First-principles data

In2 S4 Te1 [I4/m, tetragonal] | r2SCAN+rVV10 | In–S nearest-neighbor distance: 2.50 angstrom | Te–S nearest-neighbor distance: 2.70 angstrom
KCuO₂ (potassium cuprate(III)) [Cmcm, orthorhombic] | DFT (r2SCAN) | Cu–O nearest-neighbor distance: 1.82 angstrom | K–O nearest-neighbor distance: 2.66 angstrom
Ba2 O6 Sn1 Ti1 [Fm3̄m, cubic] | DFT (r2SCAN) | Ti–O nearest-neighbor distance: 1.98 angstrom | Sn–O nearest-neighbor distance: 2.08 angstrom | Ba–O nearest-neighbor distance: 2.87 angstrom
S3 Tl2 Zr1 [P2₁/m, monoclinic] | r2SCAN+rVV10 | Zr–S nearest-neighbor distance: 2.47 angstrom | Tl–S nearest-neighbor distance: 2.97 angstrom
Al2CTe [I-42d] | DFT (r2SCAN) | Al–C nearest-neighbor distance: 1.99 angstrom | Al–Te nearest-neighbor distance: 2.72 angstrom
RbSn2Cl5 [I4/mcm] | r2SCAN+rVV10 | Sn–Cl nearest-neighbor distance: 2.59 angstrom | Rb–Cl nearest-neighbor distance: 3.40 angstrom
Ag1 Ca3 O4 [Pm3̄m, cubic] | DFT (r2SCAN) | Ag–O nearest-neighbor distance: 2.37 angstrom | Ca–O nearest-neighbor distance: 2.37 angstrom
Ba5P2OS [Cmc21] | r2SCAN+rVV10 | Ba–O nearest-neighbor distance: 2.47 angstrom | Ba–S nearest-neighbor distance: 3.03 angstrom | Ba–P nearest-neighbor distance: 3.28 angstrom
Fe12 P7 Zr2 [P6̄, hexagonal] | DFT (r2SCAN) | Fe–P nearest-neighbor distance: 2.16 angstrom | Zr–P nearest-neighbor distance: 2.77 angstrom
cubic double perovskite barium yttrium niobate | DFT (r2SCAN) | Nb–O nearest-neighbor distance: 2.00 angstrom | Y–O nearest-neighbor distance: 2.23 angstrom | Ba–O nearest-neighbor distance: 2.99 angstrom
Fe1 O6 Si2 Zn1 [C2/c, monoclinic] | r2SCAN+U | Si–O nearest-neighbor distance: 1.61 angstrom | Zn–O nearest-neighbor distance: 1.90 angstrom | Fe–O nearest-neighbor distance: 2.03 angstrom
Nb12WO33 [C2] | DFT (r2SCAN) | W–O nearest-neighbor distance: 1.77 angstrom | Nb–O nearest-neighbor distance: 1.78 angstrom
Cd1 I6 Tl4 [P4/mnc, tetragonal] | r2SCAN+rVV10 | Cd–I nearest-neighbor distance: 2.85 angstrom | Tl–I nearest-neighbor distance: 3.45 angstrom
Zn(AsF6)2 [P-1] | r2SCAN+rVV10 | As–F nearest-neighbor distance: 1.68 angstrom | Zn–F nearest-neighbor distance: 2.03 angstrom
N3 O1 Zr4 [Cmmm, orthorhombic] | DFT (r2SCAN) | Zr–N nearest-neighbor distance: 2.22 angstrom | Zr–O nearest-neighbor distance: 2.37 angstrom
Bi1 In2 Se4 [Imma, orthorhombic] | r2SCAN+rVV10 | In–Se nearest-neighbor distance: 2.67 angstrom | Bi–Se nearest-neighbor distance: 2.94 angstrom